Ga3PtBa (space group I4mm) / r²SCAN / electron-phonon resistivity at 300 K: 25.0 uOhm cm